Calculated properties

Calculations on an O atom (bonded to 1 In, 1 Ga and 2 Zn at 1.84 to 2.23 Å) in amorphous InGaZnO4 of low density (5.53 g/cm³) (defect-free, quenched sample 4) with r2SCAN with semicore states (remark: such values missed their lab check; a learned potential made the glass) yield a ¹⁷O QCC (C_Q) of -3.13 MHz.